Computed values

Zn4CuIr3(100) surface (space group I4/mmm), t_film = 6.3 Å; PET-MAD-S 1.6 (machine-learned potential); surface energy: 1.83 J/m2